## Ti3V3C4 in P3m1
optPBE-vdW results
density of states within about 0.2 eV of the Fermi level: 0.531 states/eV per atom
spin polarisation near the Fermi level: -2.43 %
largest spin moment on one atom: 0.594 μB

## tetragonal silicon disulfide in #140, with the lattice vectors of SiSe2
HSEsol results
electron effective mass: 0.80 electron masses